orthorhombic InCsTe2 (Ama2, No. 40)
functional: PET-OMAD-S (machine-learned potential)
remark: without LO-TO splitting
maximum zone-center phonon frequency (no LO-TO splitting): 194 cm⁻¹